Calculated properties

SCAN0 gives rhombohedral Li4SrSb2 (space group R-3m) a theoretical bandgap of 2.05 eV.

DSH predicts that orthorhombic BiAsS3 (space group Pmn21) has a theoretical bandgap of 1.71 eV.

r²SCAN predicts that cubic Ba3MgO (space group Pm-3m) (+2% biaxial strain in the (001) plane) has a theoretical bandgap of 0.00 eV.

GW (G0W0 from HSE06) gives orthorhombic BaScAgS2Te (space group Cmcm) a theoretical bandgap of 1.59 eV.